DFT results

Crystal; Space group; System; Theory; Remark; Average electron effective mass [m0]
silver bifluoride (AgHF2); P63/mmc; biaxially strained by +1.6% in the (0001) plane; HISS; -; 0.61
chloroform (CHCl3); P63; pressure: 8 GPa; GLLB-SC; -; 1.10
MgV2O5; Cmcm; pressure: 12 GPa; PBEsol; doubtful; 1.32
HfSn2S5Se; Cm; at 1.5 GPa; r2SCAN+rVV10; -; 0.87
Al2Te2ClBr; Cm; -; HSE06+D3; -; 0.36
CsRb3Pd2H8; P-4; -; HSE06; -; 0.97
C2Cl4N3P; Cmcm; biaxially strained by +0.5% in the (001) plane; rVV10; doubtful; 3.69
CH3Cl; P21/c; -; LDA; -; 1.28
Rb2TaNbO6; Imm2; -; mBEEF; -; 0.60
Ag2ZnSiO4; I-4; -; BEEF-vdW; -; 0.31
Ag2CuPS4; Ama2; -; PBEsol; -; 0.19
Al7PAs6; R3m; -; rev-vdW-DF2; -; 0.32
GaBr2I; C2/m; pressure: 6 GPa; r²SCAN; doubtful; 1.03
Mg4WTe3O16; C2; -3% (001) biaxial strain, out-of-plane dimension fixed; PBEsol; -; 0.53
ordered Ge0.5Si2.5N4; F-43m; -; GFN1-xTB (tight binding); -; 0.58
C6H16Al2Cl4N2; P-1; pressure: 0.5 GPa; GLLB-SC; -; 1.00
C10H20MgO12; P-1; pressure: 1.5 GPa; HSE06+D3(BJ); -; 1.88
BaAl2Hf2O8; P-3; -; HSEsol; -; 0.50
CuNCO; Cm; -; HSE06; -; 1.31
C4H5NO3; P212121; at 2 GPa; r2SCAN+D3(BJ); doubtful; 5.87
AgCrP2S6; P2/c; -; r2SCAN+rVV10; not the ground state; 1.50
CSe2; P42/mnm; -; HSE06+D3; -; 1.22
anorpiment (As2S3); P-1; -; PBEsol+D3(BJ); doubtful: it relaxed to a cell whose proportions differ from the given one's by over 8%; 0.45
Ca3Sc3Ge2TaO14; P321; -; PBEsol; -; 0.54
kesterite Ag2ZnSiS4; -; -; mTASK; -; 0.27
Li8SnGeO8; Amm2; shear strain of +3% between the [010] and [001] directions; PBEsol; -; 0.58
Mg3N2; P-3m1; -3% biaxial strain in the (11-20) plane; r²SCAN; -; 0.22
Hf3S5Se; Cm; +0.75% shear strain between [010] and [100]; r2SCAN+D3(BJ); doubtful; 0.60
Ca2Al2O5; Ima2; at 4 GPa; PBEsol; -; 0.46
PbCd3SeTe3; Pmm2; biaxially strained by +1% in the (001) plane; HSE06; doubtful; 0.27
Li2SnGeS4; Cm; biaxially strained by -1.5% in the (100) plane; SCAN+rVV10; doubtful; 0.49
Sb2SnTeSe4; P1; -; OFR2; doubtful; 0.87